α-cristobalite SiO₂(101) surface with 4.9 single silanol groups/nm², reaction O-InMe2* + O → O-InMe(CH2)* + OH (hydrogen abstraction by a radical; following O-H* + InMe3 → O-InMe2* + CH4; the grafted In is bonded to one O and one OH of the surface), cell area 1.63 nm²
functional: RPBE//r2SCAN+rVV10
remark: not checked against measurements; no other adsorption site was searched
E_ads before reaction (negative = bound): -0.33 eV

F/Si(100)-(2×1) at 1 ML coverage (one F on each dimerized Si), band of the Si-F stretch of F bonded to Si (8 modes per cell), 1.2 nm² surface cell
functional: r2SCAN+rVV10
⟨d⟩ of the stretching bonds: 1.603 Å
bond-projected interatomic force constant in Cartesian coordinates: 29.6 eV/Å²

dissociative attachment of a free electron to SO₂Br (gas phase, products SOBr⁻ and O)
functional: PBE0-D3(BJ)//ωB97X-D3(BJ)
remark: not checked against measurements; a ground state's spin is unsure
thermochemical threshold at 0 K: 1.78 eV

amorphous InGaZnO4 of low density (4.75 g/cm³), O atom (bonded to 1 In, 1 Ga and 1 Zn at 1.81 to 2.13 Å), defect-free, quenched sample 1
functional: r²SCAN
remark: such values missed their lab check; a learned potential made the glass
oxygen-17 quadrupolar coupling C_Q: 5.54 MHz
electric-field-gradient (EFG) asymmetry η: 0.06

the gas-phase reaction SiF2I2 → SiF2 + I2
functional: r2SCAN+rVV10//PBE0-D3(BJ)
remark: the same calculation in ωB97M-V missed its lab check on main-group barriers
one-step enthalpy of activation, 298 K: 312.6 kJ/mol

β-Si₃N₄ (P6₃/m, #176), pair made of a substitutional germanium impurity at the silicon site and the hydrogen interstitial (Ge(Si)–Hᵢ), charge +1, C1 symmetry, local vibrational mode: the 4th highest of 4, mostly of atoms other than the defect's H, in a phonon gap
functional: r²SCAN
modal KE fraction (N neighbour, 1.07 Å from defect H): 0.67
modal KE fraction (nearby Si, higher value of 2): 0.09
fraction of the mode's kinetic energy on a nearby Si atom (smaller contribution of 2 such atoms): 0.07
KE(defect H)/KE(mode): 0.03

a single Pt adatom on two layers of pseudomorphic Pt on Ir(111)
functional: RPBE
remark: the same calculation in r2SCAN+rVV10 missed its lab check on metal adatoms; the added element's arrangement is assumed
adsorption energy relative to the free atom (negative = bound): -3.533 eV

ferroelectric orthorhombic HfO₂, pair made of a substitutional fluorine impurity at the oxygen site and a substitutional titanium impurity at the hafnium site (F(O)–Ti(Hf)), minimum-energy configuration at every charge state
functional: HSE
remark: not checked against measurements
Ω_rel for q = -1 with E_F at the valence-band maximum: 2.8 Å³
trace of the relaxation volume tensor for q = -1, E_F at the CBM: 1.4 Å³

amorphous In-Zn oxide (In:Zn = 1:2), O atom (bonded to 2 In and 2 Zn; 3.73 Å from the defect) at an O vacancy (charge 0; the missing O was bonded to 2 In and 2 Zn; nearest metals In at 2.0 Å, Zn at 2.0 Å, Zn at 2.1 Å, In at 2.4 Å and Zn at 3.4 Å)
functional: LAK on r2SCAN geometries
remark: such values missed their lab check; a learned potential made the glass; it may ionize in a larger cell
oxygen-17 quadrupolar coupling C_Q: -3.42 MHz

hydroxylated monoclinic ZrO₂(1̄11) surface (4.5 bridging OH/nm²), Zr atom (in C7H12NOZr; bonded to O, N and 5 C, and to 2 O of the surface) of the adsorbed product of the step O-Zr(C5H5)(NMe2)2* + H2O → O-Zr(C5H5)(NMe2)(OH)* + HNMe2 (earlier: ZrCp(NMe2)3 binds at O-H and loses NMe2 as HNMe2), θ = 0.75 nm⁻²
functional: PBEsol ΔSCF on r2SCAN+rVV10 geometries
remark: its lab check passed, but had no case like this; the product may have lower forms; less sure for a transition metal in a compound
XPS chemical shift of Zr 3d5/2 from the substrate component: -0.17 eV

ferroelectric Pca21-phase Hf₀.₇₅Zr₀.₂₅O₂ with uncompensated V_O (4.69% of O sites), zero external stress, single Hf₂₄Zr₈O₆₁ SQS cell, concerted ferroelectric switching via tetragonal geometry
functional: LDA
remark: the same calculation in r2SCAN+rVV10 missed its lab check; real films switch at far lower fields
intrinsic coercive field for forward switching, from the steepest slope of the energy path: 13.3 MV/cm
E_c (intrinsic, max. path slope, backward): 14.0 MV/cm

one Sc atom on freestanding single-layer h-BN with an isolated N monovacancy, adsorption site on approach from below
functional: r2SCAN+rVV10
Bader charge on the Sc atom: 0.91 e
m_Hirshfeld(Sc): 1.23 μB
spin moment of the whole cell (N↑ − N↓): 2 μB
d_min(Sc–B): 2.30 Å

sphalerite ZnTe, tungsten interstitial (Wᵢ)
functional: r2SCAN+rVV10 with HSE06 band edges
remark: a lower state may be missing; spin-orbit coupling matters here, and is left out; less sure for a partly filled d or f shell
E(2+/1+) - E_VBM: 0.79 eV
E_CBM - E(2+/1+): 1.53 eV
E(1+/0) - E_VBM: 1.37 eV
donor ionization energy (1+/0): 0.96 eV

bare ruthenium(0001), reaction Hf(NMe2)4 → C8H23HfN4* + H* (by C-H scission; Hf(NMe2)4 = tetrakis(dimethylamido)hafnium) at a full inhibitor layer of (dimethylamino)trimethylsilane (bound by SiMe3(NMe2) → SiC5H14N* + ½ H2; 1.9 per nm²), surface cell area 1.57 nm², p = 10 Pa
functional: transition-state theory on rev-vdW-DF2//r2SCAN+rVV10
remark: not checked against measurements; assumes that the H is carried off; the inhibitors move aside, over an unknown barrier; with estimated vibrations
log10 of the net turnover frequency in s⁻¹ at 150 °C, neglecting competing reactions: -11.6
log10 of the net turnover frequency in s⁻¹ at 250 °C, neglecting competing reactions: -10.7
log10 of the net turnover frequency in s⁻¹ at 350 °C, neglecting competing reactions: -10.0

vapor-phase SiF₃(NH₃) splitting into neutral SiF₃ and NH₃ fragments
functional: ωB97M-V//ωB97X-D3(BJ)
remark: not checked against measurements
energy required to break the bond at T = 0 K: 0.46 eV

Σ13 (510)[001] symmetric tilt grain boundary in C11b MoSi2
functional: r²SCAN
largest interstitial void radius, measured to the nearest nucleus: 1.98 Å

a-In–Ga–Zn–O with cation ratio In:Ga:Zn = 5:1:6, In atom (neighbours O at 2.04, 2.10, 2.13, 2.15 and 2.28 Å; nearest metal Zn at 2.91 Å; 2.52 Å from the defect) at interstitial H (charge 0; as H on metal; nearest metals Zn at 1.7 Å, In at 2.5 Å, Zn at 3.1 Å, In at 3.1 Å and In at 3.3 Å)
functional: LAK on r2SCAN geometries
remark: a learned potential made the glass; the structure isn't a minimum in HSE06; the isotropic part lacks core polarization; this form is never the stable one in HSE06
¹¹⁵In isotropic hyperfine coupling constant: -100 MHz
¹¹⁵In A-tensor principal value (smallest by absolute value): -88.0 MHz
principal hyperfine parameter A_ii of ¹¹⁵In (second largest in magnitude): -105 MHz
strongest principal hyperfine coupling to the indium-115 nucleus: -107 MHz

aqueous [Ru(C3H3O4)(H2O)4]²⁺, octahedral, doublet, ligand bound by 2 carboxyl O, protonated at carboxyl O; ligand, in any protonation state: malonate
functional: B3LYP-D4/C-PCM with no outer waters
bond length r(O-H) at the H bearing the most positive charge: 0.974 Å
zero-point vibrational energy (ZPVE): 447.8 kJ/mol
number of atoms directly bonded to the ruthenium atom: 6

gaseous Ge(tBu)Cl3, name: (tert-butyl)trichlorogermane
functional: ωB97M-V//ωB97X-D3(BJ)
contribution of chlorine 3p atomic orbitals to the molecular orbital holding the excess electron in the relaxed anion: 39 %
contribution of germanium 4s atomic orbitals to the molecular orbital holding the excess electron in the relaxed anion: 24 %
contribution of germanium 4p atomic orbitals to the molecular orbital holding the excess electron in the relaxed anion: 23 %
contribution of carbon 2p atomic orbitals to the molecular orbital holding the excess electron in the relaxed anion: 7 %
RMS radius of the excess-electron orbital in the relaxed anion: 2.2 Å

α-Al₂O₃(0001) hydroxylated to 15.3 bridge-bonded OH per nm², ordered monolayer of the aminosilane C12H29NSi (O-H* + R-SiMe2(NMe2) → O-SiMe2R* + HNMe2, R = octyl), grafting density 2.04 molecules/nm², 2 per simulation cell
functional: rev-vdW-DF2
remark: this kind of calculation missed its lab check; such changes were mostly too negative
work function shift ΔΦ on coating (vacuum-level step, excluding band bending): 0.60 eV

amorphous Si₄₀C₄₄H₆₀ (SiC:H, [H] = 42 at.%), reaction Si-H + H2 → Si-H + H2 of one molecule with one Si-H bond, at one 1.48 Å bond picked as typical, with the attacked Si bonded to H at 1.48, C at 1.84, C at 1.88 and C at 1.95 Å, and the leaving H to 1 Si, in the product
functional: r2SCAN+rVV10
remark: the glass is a bond-switching model
Si–H attack distance (target atom to the attacking atom of the molecule): 1.48 Å

wurtzite Zn0.67Mg0.33O with Hf on 2.08% of the cation sites and compensating vacancies on 2.08% of the cation sites, stress-free, one quasi-random Zn30Mg16HfO48 cell
functional: HSE
remark: not checked against measurements
static dielectric constant perpendicular to c at fixed strain: 7.14
ε_33^S (static): 9.16

gas-phase dissociative ionization e⁻ + MgH(OiPr) → Mg(OiPr)⁺ (rearranged) + H + 2 e⁻
functional: r2SCAN-D4//ωB97X-D3(BJ)
remark: not checked against measurements
thermochemical threshold at 0 K: 9.95 eV

CrO + O⁺ + 2e⁻ channel in the electron ionization of gas-phase CrO₂
functional: PBE0-D3(BJ)//ωB97X-D3(BJ)
remark: not checked against measurements
thermochemical threshold at 0 K: 18.76 eV

wurtzite GaN with 8.33% Ca and 8.33% Ti on the cation sublattice, (0001) film, equibiaxial strain +2%, one SQS realization (Ga₄₀Ca₄Ti₄N₄₈), single polarization domain
functional: GGA-PBEsol
remark: not checked against measurements
piezoelectric coefficient e33: 1.47 C/m²
piezoelectric coefficient e31: -0.17 C/m²
piezoelectric coefficient e15: -0.17 C/m²
substrate-clamped piezoelectric coefficient (e31,f): -0.70 C/m²

ZB InP, silver interstitial (Agᵢ)
functional: HSE
remark: a lower state may be missing; this method missed its lab check
maximum stable charge state: 1 e
lowest stable charge state: 0.00 e

free pair of neutral cobalt and osmium atoms, lowest potential curve found, separated-atom asymptote set to zero
functional: scalar-relativistic r2SCAN
remark: not checked against measurements
pair potential V(r) at r = 0.35 Å: 7346.4 eV
pair potential V(r) at r = 0.4 Å: 4956.3 eV
pair potential V(r) at r = 0.45 Å: 3458.7 eV
pair potential V(r) at r = 0.5 Å: 2480.2 eV
pair potential V(r) at r = 0.6 Å: 1328.3 eV
pair potential V(r) at r = 0.7 Å: 718.3 eV

a-InGaO (In:Ga = 1:5), O atom (neighbours Ga at 1.85 Å (which has 4 O), Ga at 2.16 Å (5 O), In at 2.18 Å (4 O), Ga at 2.33 Å (6 O); 2.43 Å from the defect) at an O vacancy holding one H (charge 0; as H on metal; the missing O was bonded to 3 Ga; nearest metals Ga at 1.8 Å, Ga at 2.1 Å, Ga at 2.3 Å, Ga at 3.2 Å and Ga at 3.3 Å)
functional: LAK on r2SCAN geometries
remark: not checked against measurements; a learned potential made the glass; it may ionize in a larger cell; this form is never the stable one in HSE06
contact hyperfine parameter for O-17: -71.0 MHz
¹⁷O hyperfine coupling A_xx (smallest-magnitude principal value): -57.0 MHz
principal value of A(¹⁷O) with the second-largest magnitude: -57.0 MHz
principal ¹⁷O hyperfine coupling constant of largest magnitude: -98.0 MHz

NaCl-type ZnO with 4.17% Li and 4.17% Ga substitution on the cation sublattice, zero stress, one Zn₄₄Li₂Ga₂O₄₈ special quasirandom structure (SQS)
functional: HSE06 on r2SCAN+rVV10 geometries
remark: not checked against measurements
E_VBM − E_VBM(wurtzite), aligned at the anions: -0.04 eV
CBM offset from the wurtzite phase with alignment at the anions: 0.27 eV

gas-phase reaction NH2CH2CH2NH2 → CH2CHNH2 + NH3
functional: ωB97M-V//PBE0-D3(BJ)
remark: this method missed its lab check on main-group barriers
one-step enthalpy of activation, 298 K: 297.0 kJ/mol

gas-phase reaction AgCl(NCMe) → AgCl + MeCN, NCMe: acetonitrile
functional: ωB97M-V//PBE0-D3(BJ)
remark: not checked against measurements
bond-breaking enthalpy at 298 K: 106.4 kJ/mol
ΔG (298 K, 1 bar): 65 kJ/mol
ΔG (500 K, 1 bar): 34 kJ/mol
ΔG (700 K, 1 bar): 5 kJ/mol

amorphous SiOₓ with x = 1.5 (modelled as Si44O66), reaction Si-Si + HF → Si-F + H-Si of one molecule with one Si-Si bond, at one 2.32 Å bond picked as typical, with the attacked Si bonded to 3 O and 1 Si, and the leaving Si to 2 O and 2 Si at angles of 97°, 109° and 130° to the bond
functional: r2SCAN on r2SCAN+rVV10 geometries
remark: barely checked against measurements; the glass is a bond-switching model; other bonds change too; probably about 0.2 eV too low, to judge by coupled cluster on molecules; the highest of 2 saddles; leaves out any barrier to the bond's final parting; a higher saddle may lie on the way
transition-state energy relative to the gas-phase molecule and pristine glass: 1.39 eV
activation barrier ΔE‡ referenced to the molecule's most stable precursor state at the bond: 1.35 eV